{"compound": "double perovskite barium gadolinium niobate", "space_group": "I4/m", "method": "BLYP", "spin moment per Gd atom [μB]": 6.78}
{"compound": "gadolinium copper oxide", "space_group": "I4/mmm", "method": "r2SCAN0", "spin moment per Gd atom [μB]": 6.89, "spin moment per Cu atom [μB]": 0.71}